First-principles data

tetragonal ordered Mg0.25Cd0.75S (I-42m, no. 121)
functional: DFT-PBEsol
volume: 24.1 Å³ per atom

tetragonal LaLu2Cu (P4mm, no. 99)
functional: DFT (r2SCAN)
volume: 26.6 Å³ per atom